{"formula": "Hf(NH3)Cl4* → Hf(NH2)Cl4* + H* on Hf/N-terminated HfN(100)", "xc": "harmonic transition-state theory on r²SCAN+rVV10//rev-vdW-DF2", "remark": "the same calculation in rev-vdW-DF2 missed its lab check on barriers; the program warned about an electronic state; a much lower path may exist", "log10 of the forward rate constant in s⁻¹ (200 °C)": -4.8, "log10 of the forward rate constant in s⁻¹ (300 °C)": -1.8, "log10 of the forward rate constant in s⁻¹ (400 °C)": 0.2, "log10 of the backward rate constant in s⁻¹ (300 °C, per site at unit coverages)": -9.9}
{"formula": "Cl_Si defect 2.5 Å beneath the Ni/Si-terminated (111) surface of NiSi", "case": "axes b < a < c", "xc": "RPBE on rescaled rev-vdW-DF2 geometries", "remark": "the same calculation in rev-vdW-DF2 missed its lab check on pure metals", "substitution energy (Cl taken from gaseous HCl minus ½ H2, Si returned to solid Si) [eV]": 3.58, "segregation energy (from the like site 4.9 Å deep, negative if this site is favored) [eV]": 0.07}
{"formula": "the gas-phase dissociative electron attachment e⁻ + TiCpH → TiH + Cp⁻", "xc": "PBE0-D3(BJ)//ωB97X-D3(BJ)", "remark": "not checked against measurements", "thermochemical threshold energy at 0 K [eV]": 2.53}
{"formula": "gas-phase dissociative ionization e⁻ + α-terpinene → C9H13 (SMILES C[CH]C1=CC=C(C)CC1) + CH3⁺ + 2 e⁻", "case": "parent molecule: 1-isopropyl-4-methyl-1,3-cyclohexadiene", "xc": "ωB97M-V//ωB97X-D3(BJ)", "thermochemical threshold energy at 0 K [eV]": 12.59}
{"formula": "bare (110) face of NiAl", "case": "surface Ni atom (bonded to H, 6 Al and 4 Ni, and to Al of the adsorbate; level with the adsorbate-free surface's top heavy atom) beside intact adsorbed AlHMe2, coverage 1.08 per nm²", "xc": "RPBE ΔSCF on r²SCAN+rVV10 geometries", "remark": "its lab check passed, but had no case like this; partly dissociated, with a bond stretched by over 18%", "core-level Ni 2p3/2 binding energy (from the Fermi level, calibrated to one measured line) [eV]": 853.22, "core-level Ni 2p3/2 binding-energy shift (relative to the substrate's own line) [eV]": 0.35}
{"formula": "CoSi2", "sg": "Fm-3m", "case": "Ru migration by the interstitial mechanism", "xc": "r2SCAN", "remark": "not checked against measurements", "migration barrier (in all three dimensions) [eV]": 2.60, "solution energy at the highest saddle (against bulk Ru) [eV]": 2.16}
{"formula": "AlF2 adsorbed on the Mo(321) surface", "xc": "rev-vdW-DF2", "shortest bond from adsorbate Al to surface Mo [Å]": 2.69, "shortest bond from adsorbate F to surface Mo [Å]": 2.17, "longest Al-F bond length within the adsorbate [Å]": 1.81}
{"formula": "zircon-type HfSiO4", "case": "point defect V_Si, charge -2, spin 1, about C2 symmetry, nucleus: Hf with 8 O at 1.98 to 2.42 Å, 2.13 Å from the atom with the most spin, mean of 2 alike", "xc": "HSE06", "remark": "this charge is never the stable one; the isotropic part lacks core polarization", "principal ¹⁷⁷Hf hyperfine value (smallest in size) [MHz]": -0.64, "principal ¹⁷⁷Hf hyperfine value (middle in size) [MHz]": -1.00, "principal ¹⁷⁷Hf hyperfine value (largest in size) [MHz]": 1.44}
{"formula": "gas-phase reaction Y(tfac)3 → Y(tfac)2 + tfac", "case": "tfac: trifluoroacetylacetonato", "xc": "a collision-limit estimate on r²SCAN-D4//PBE0-D3(BJ)", "remark": "not checked against measurements; the functionals disagree widely; the program warned about an electronic state", "log10 of an upper bound on the high-pressure rate constant in s⁻¹ (200 °C)": -29.8, "log10 of an upper bound on the high-pressure rate constant in s⁻¹ (300 °C)": -20.9, "log10 of an upper bound on the high-pressure rate constant in s⁻¹ (400 °C)": -14.7}
{"formula": "the gas-phase dissociative electron attachment e⁻ + MoO2Cl2(AsH3) → MoOCl2(AsH3)⁻ + O", "xc": "PBE0-D3(BJ)//ωB97X-D3(BJ)", "remark": "not checked against measurements", "thermochemical threshold energy at 0 K [eV]": 3.58}
{"formula": "gas-phase dissociation BMe2(iPr) → BMe(iPr) + CH3", "xc": "ωB97M-V//ωB97X-D3(BJ)", "remark": "not checked against measurements", "bond dissociation energy at 0 K [eV]": 4.49}
{"formula": "Ru(0001), with a quarter layer of O in hcp hollows (2×2)", "case": "C atom (bonded to 3 H and C; one of 2 alike) of intact adsorbed Ru(EtCp)2, coverage 0.99 per nm²", "xc": "r²SCAN ΔSCF on r²SCAN+rVV10 geometries", "remark": "not checked against measurements; the hole is probably overscreened in this small cell", "core-level C 1s binding-energy shift (relative to C bonded to 3 H and C in gaseous Ru(EtCp)2, after adding the adsorbate-free surface's work function) [eV]": -0.19, "final-state (screening) part of the C 1s shift (relative to C bonded to 3 H and C in gaseous Ru(EtCp)2, after adding the adsorbate-free surface's work function) [eV]": -1.32}
{"formula": "NH2/NH-terminated amorphous Si3N4 (4.3 NH2/nm², 4.3 NH/nm²)", "case": "reaction Mo(CO)6 → MoC6O6(NH2)* (in which the surface's Si-N bond parts, with what it took from the surface in brackets) at a full inhibitor layer of acetic acid (bound by AcOH + NH2* → C2H3O2* + NH3; 4.3 per nm²), 1.16 nm² cell, gas at 10 Pa", "xc": "transition-state theory on r²SCAN+rVV10", "remark": "not checked against measurements; its edge-sharing tetrahedra may be unusually reactive; one patch of a glass that a learned potential made; the slab has a lower form; with estimated vibrations", "log10 of the net rate per site in s⁻¹, ignoring competing reactions (150 °C)": -13.4, "log10 of the net rate per site in s⁻¹, ignoring competing reactions (250 °C)": -10.9, "log10 of the net rate per site in s⁻¹, ignoring competing reactions (350 °C)": -9.3}
{"formula": "gaseous NbBr", "case": "name: niobium monobromide", "xc": "r²SCAN-D4//ωB97X-D3(BJ)", "remark": "not checked against measurements; a ground state's spin is unsure", "adiabatic electron affinity [eV]": 1.25, "anion vertical detachment energy [eV]": 1.38}
{"formula": "clean (110) surface of tungsten", "case": "reaction Hf(NMe2)4 → C8H23HfN4* + H* (by C-H scission; Hf(NMe2)4 = tetrakis(dimethylamido)hafnium) at a full inhibitor layer of butylamine (bound by BuNH2 → C4H10N* + ½ H2; 6.1 per nm²), less one molecule per cell,, 1.48 nm² cell, gas at 10 Pa", "xc": "transition-state theory on r²SCAN+rVV10", "remark": "not checked against measurements; from a constrained structure, not a true saddle; the final products' energy is unknown; with estimated vibrations", "log10 of the net rate per site in s⁻¹, ignoring competing reactions (150 °C)": -56.3, "log10 of the net rate per site in s⁻¹, ignoring competing reactions (250 °C)": -46.8, "log10 of the net rate per site in s⁻¹, ignoring competing reactions (350 °C)": -40.4}
{"formula": "ZnInGaO4", "sg": "R3m", "case": "point defect Re_In", "xc": "r²SCAN with HSE06 band edges", "zero phonon line (electron capture at charge +2) [eV]": 1.52, "relaxation energy (electron capture at charge +2) [eV]": 0.77, "mean phonon energy (electron capture at charge +2) [meV]": 67, "lower bound on the Huang Rhys factor (electron capture at charge +2)": 11.4, "classical barrier to nonradiative capture (electron capture at charge +2) [eV]": 0.19, "emission width at 300 K (electron capture at charge +2) [eV]": 0.58}